First-principles data

Within DFT (PBEsol), Ga$_4$P$_3$As in R3m, rhombohedral is found to have a lowest zone-center optical phonon frequency (negative if imaginary) of 55.89 1/cm, an average lattice thermal conductivity at 300 K of 40.18 W/m-K, a phonon thermal conductivity perpendicular to the c-axis at 300 K of 45.57 W/m-K and a mean phonon thermal conductivity κ$_{ph}$ at 300 K, excluding phonon-isotope scattering of 41.90 W/m-K.